First-principles data

At the r2SCAN+rVV10 level, an isolated slab with 7 metal-atom layers built from bulk ferroelectric Pca21 HfO2 in the (101) orientation (polar axis along c, clean surfaces) (remark: not checked against measurements; it may have no barrier to the lower form; only metastable) shows an effective coordination number in cation layer 1 (counted from the polarization's positive face) of 5.3, an effective coordination number in cation layer 2 (counted from the polarization's positive face) of 6.6, an effective coordination number in cation layer 3 (counted from the polarization's positive face) of 6.7, an effective coordination number in cation layer 4 (counted from the polarization's positive face) of 6.6, an effective coordination number in cation layer 5 (counted from the polarization's positive face) of 6.6 and an effective coordination number in cation layer 6 (counted from the polarization's positive face) of 6.1.
According to r2SCAN+rVV10, a free-standing (101) film of 5 cation layers cut from tetragonal (P42/nmc) Hf0.5Zr0.5O2 (indexed on a 3.6 × 3.6 × 5.2 Å cell, Hf and Zr in alternate planes, 1×2 cell, bare) (remark: not checked against measurements) has an effective coordination number in cation layer 1 (counted from the face with the higher vacuum level) of 5.8, an effective coordination number in cation layer 2 (counted from the face with the higher vacuum level) of 6.9, an effective coordination number in cation layer 3 (counted from the face with the higher vacuum level) of 6.8, an effective coordination number in cation layer 4 (counted from the face with the higher vacuum level) of 6.8 and an effective coordination number in cation layer 5 (counted from the face with the higher vacuum level) of 5.7.
At the r2SCAN+rVV10 level, an isolated slab with 3 metal-atom layers built from bulk ferroelectric Pca21 ZrO2 in the (001) orientation (polar along c, added OH⁻/H⁺ ion pairs at 1 per 27 Å² cell, anion on the positive face and cation on the negative) (remark: not checked against measurements) shows an effective coordination number in cation layer 1 (counted from the polarization's positive face) of 5.5, an effective coordination number in cation layer 2 (counted from the polarization's positive face) of 6.5 and an effective coordination number in cation layer 3 (counted from the polarization's positive face) of 5.7.